First-principles data

(1 0 0)-oriented AlCuNi2 surface (space group I-4m2), 5.3 Å film / EAM (force field) / γ_surf 1.51 J m⁻²
CaGa2Al (space group Pnma), (001) surface, 11.2 Å film / HISS (remark: doubtful: it includes the strain energy of another functional's geometry) / γ_surf 0.95 J m⁻²
(1 0 0)-oriented NiHfGe2 surface (space group Pmn21), 3.9 Å film / GGA-PBEsol / γ_surf 1.37 J m⁻²
(1 1 0)-oriented CuScY surface (space group I4mm), 7.0 Å film / SOGGA (remark: doubtful: it includes the strain energy of another functional's geometry) / γ_surf 1.21 J m⁻²